First-principles data

formula; system; theory; remark; result
clean ruthenium (0001) surface; "reaction Ru(chd)(CO)3 → Ru(chd)(CO)2* + CO* (Ru(chd)(CO)3 = tricarbonyl(1,3-cyclohexadiene)ruthenium) at a full inhibitor layer of aniline (bound by aniline → C6H6N* + ½ H2; 1.9 per nm²), supercell area of 1.57 nm²"; optB88-vdW//r2SCAN+rVV10; "not checked against measurements; from a constrained structure, not a true saddle"; "energy of the transition state with respect to the separated reactants -3.33 eV; ΔETS = ETS(with inhibitor) − ETS(without inhibitor), best site on each surface -0.10 eV"
bare, unpassivated amorphous InGaZnO4; "Si atom (in H2ISi; bonded to 2 H and I, and to O of the surface) of reacted SiH2I2 (split into H2ISi (on O) and I (on Zn)), adsorbed at a surface density of 0.86 × 10¹⁴ per cm²"; r2SCAN+rVV10; "one small patch, and a learned potential made the glass; other products may be lower"; "min. Si-H bond distance 1.47 angstrom; longest Si–H bond 1.48 angstrom; bonded Si–I distance 2.47 angstrom; Si–O(surf) bond length 1.63 angstrom; height along the surface normal, measured from the adsorbate-free slab's topmost heavy atom 1.5 angstrom"